Within transition-state theory on optB88-vdW//r²SCAN+rVV10, RuO4 adsorbed on a full inhibitor layer of butylamine (bound by BuNH2 → C4H10N* + ½ H2; 6.1 per nm²) on bare Cu(111) (1.48 nm² cell) (remark: not checked against measurements; it binds more strongly between the inhibitors; the adsorbed precursor is ionized, so this holds only at about one per cell; with estimated vibrations) is found to have an Arrhenius E_des for intact molecular desorption at 250 °C of 0.73 eV, a 150 °C rate constant for desorption as the intact molecule, as log10(k/s⁻¹) of 6.6, a 250 °C rate constant for desorption as the intact molecule, as log10(k/s⁻¹) of 8.3 and a 350 °C rate constant for desorption as the intact molecule, as log10(k/s⁻¹) of 9.4.

Within r²SCAN on r²SCAN+rVV10 geometries, intact adsorbed AlMe2(OiPr) on β-Si3N4(0001) slab terminated by 6.0 NH2 and 6.0 NH per square nanometer of surface (coverage 0.67 × 10¹⁴ cm⁻²) is found to have a change in vacuum level on adsorption (after minus before) of 0.78 eV.

Within transition-state theory on r²SCAN+rVV10, HfCl4 adsorbed on a full inhibitor layer of bis(dimethylamino)dimethylsilane (bound by SiMe2(NMe2)2 + H* → SiC4H12N* + C2H7N; 1.7 per nm²) on amorphous HfO2 with 6.7 OH per nm² (1.19 nm² cell) (remark: not checked against measurements; one patch of a glass that a learned potential made; with estimated vibrations) is found to have an Arrhenius E_des for intact molecular desorption at 250 °C of 2.21 eV, a base-10 logarithm of the Arrhenius A factor for non-dissociative desorption in s⁻¹ at 250 °C of 18.5, a 150 °C rate constant for desorption as the intact molecule, as log10(k/s⁻¹) of -7.8, a 250 °C rate constant for desorption as the intact molecule, as log10(k/s⁻¹) of -2.8 and a 350 °C rate constant for desorption as the intact molecule, as log10(k/s⁻¹) of 0.6.

Within r²SCAN+rVV10, the reaction O-H* + HfCp2Cl2 → O-Hf(C5H5)Cl2* + CpH (HfCp2Cl2 = dichlorobis(cyclopentadienyl)hafnium) on O-terminated TiN(111) with 1 ML O on the sites of the next N layer and H on 1/3 of the O atoms (in-plane cell area 0.93 nm²) (remark: not checked against measurements) is found to have an energy of the adsorbed products relative to the separated reactants of -1.32 eV, an overall energy change of reaction from isolated reactants to isolated products of -0.89 eV and an energy of desorption of the volatile product of 0.44 eV.

A Ga atom (bonded to 5 O; 3.55 Å from the defect) at interstitial H (charge +1; as a hydroxyl; nearest metals Zn at 2.4 Å, Zn at 2.5 Å, Zn at 2.6 Å, Ga at 2.6 Å and In at 2.6 Å) in amorphous InGaZnO4 (cooled at 270 K/ps) was studied in r2SCAN meta-GGA (remark: such values missed their lab check; a learned potential made the glass), where its C_Q(⁷¹Ga) equals -12.5 MHz and its EFG asymmetry parameter η equals 0.84.

an isolated pair of neutral Ti and As atoms (lowest electronic state found) was studied in scalar-relativistic r²SCAN, where its energy of the next electron configuration found above the lowest at 0.45 Å separation equals 0.37 eV, its energy of the next electron configuration found above the lowest at 0.5 Å separation equals 0.75 eV, its energy of the next electron configuration found above the lowest at 0.7 Å separation equals 0.48 eV, its energy of the next electron configuration found above the lowest at 0.9 Å separation equals 0.94 eV, its energy of the next electron configuration found above the lowest at 1 Å separation equals 0.42 eV and its energy of the next electron configuration found above the lowest at 1.2 Å separation equals 0.78 eV.

LaPd2Ga [Pnma, no. 62] (DFT structure at the r2SCAN level, a axis longest and c shortest) was studied in LAK + Boltzmann transport with a constant mean free path (remark: the same calculation in r2SCAN missed its lab check), where its Hall carrier concentration n_H at 295 K (from the magnitude of the mean R_H) equals 3.01 ×10²² cm⁻³ and its Hall mobility per nm of mean free path at 295 K equals 0.881 cm²/(V s).

The reaction Al* + 3 F* → Al vacancy + AlF3(g) at a top Al atom (originally bonded to 3 O and 3 F) on fluorine-passivated α-Al2O3(0001) with 15.3 fluorine atoms per nm² (1.37 nm² slab cell) was studied in rev-vdW-DF2//r²SCAN+rVV10 (remark: not checked against measurements), where its energy change on desorption of the etch product equals 4.01 eV.